Simulation summary

Compound  System  Method  Remark  Result
H-decorated V_O near the interface between the (001) face of monoclinic HfO2 and amorphous SiO2  0.8 Å into the monoclinic HfO2 from interface 2  HISS  one site in one model; not checked against measurements  hydrogen binding energy (positive when bound, relative to the free atom) for a charge-conserving reaction at q = 0 3.15 eV
amorphous In-Zn mixed oxide with a molar In-to-Zn ratio of 1:5  O atom (bonded to 4 Zn; 2.57 Å from the defect) at interstitial H (charge -1; as H on metal; nearest metals Zn at 1.6 Å, Zn at 1.7 Å, Zn at 2.9 Å, Zn at 3.2 Å and Zn at 3.2 Å)  LAK on r²SCAN geometries  such values missed their lab check; a learned potential made the glass; usually not the lowest form at this charge; includes a lasting rearrangement of the glass  ¹⁷O NMR quadrupolar coupling parameter C_Q 2.13 MHz
surface reaction CH3* → CH2* + H* over PtSi(011), Si-terminated, axes b < a < c, with a preadsorbed Si density of 15.8 per nm²  1.58 nm² cell  harmonic transition-state theory on optB88-vdW//rev-vdW-DF2  the same calculation in rev-vdW-DF2 missed its lab check on clean surfaces' barriers; the surface itself rearranges; the layer rearranges into a lower form than its reference; an adsorbed state may be short-lived; the barrier may be too high, as the path starts above the reactants' lowest state; the search may have missed a lower arrangement of the layer  log₁₀(k_−1/s⁻¹), reverse step, per site with θ = 1 for each reacting adsorbate, T = 300 °C -4.8
amorphous In-Ga mixed oxide with a molar In-to-Ga ratio of 1:2  O atom (bonded to 1 In and 2 Ga; 3.77 Å from the defect) at an O vacancy with one H 4.3 Å away (charge +1; as H on metal; the missing O was bonded to 1 In and 2 Ga; the metals nearest to the vacant site are Ga at 1.9 Å, In at 2.0 Å, Ga at 2.3 Å, In at 2.9 Å and Ga at 3.5 Å)  r²SCAN  not checked against measurements; a learned potential made the glass; without the cell's charged background, about 0.2 eV higher per unit of positive charge; with the core hole its sign may differ  initial-state O 1s core-level binding energy shift relative to the O average in the defect-free film -0.05 eV; O 1s BE shift (initial state only, same atom, defective minus pristine) -0.10 eV
a-SrTiO3  reaction Ti-O + HCl → Ti-Cl + H-O of one molecule with one Ti-O bond, at one 1.8 Å bond picked as typical, with the attacked Ti bonded to 4 O, and the leaving O to 1 Ti and 3 Sr at angles of 109°, 114° and 124° to the bond  r²SCAN+rVV10  this method missed its lab check on reaction energies; a learned potential made the glass; other bonds change too; the search is unsure in glasses with a metal; the molecule falls apart with no barrier; the attacked bond doesn't fully break; includes a lasting rearrangement of the glass  reaction energy ΔE referenced to the isolated molecule and the bare glass, negative if favorable 0.20 eV
hexagonal MoSi2(10-11), Si-terminated, with one Si at 4.5 Å depth replaced by I  -  rev-vdW-DF2  this method missed its lab check on pure metals  substitution energy of I for Si (I referenced to gas-phase HI minus ½ H2, Si to solid Si) 4.22 eV
single interstitial Ir atom in a-ZrSiO4  charge +2, Fermi level at mid-gap, mean over cells' lowest sites  PBEsol on r²SCAN geometries  not checked against measurements; a learned potential made the glass  E_sol vs. bulk Ir 3.57 eV; solution energy relative to an isolated Ir atom -4.80 eV
bare Ti(0001)  Cl atom (in Cl4W; bonded to W, and to 2 Ti of the surface; one of 4 alike) of the adsorbed product of the step WCl5 → WCl4* + Cl*, coverage 0.84 per nm²  r²SCAN+rVV10  the product may have lower forms  d(Cl–W) 2.49 Å; shortest Cl–Ti bond length to the surface 2.45 Å; maximum bond length r_max(Cl–Ti_surf) 2.64 Å; height above the topmost non-hydrogen atom of the adsorbate-free surface 2.3 Å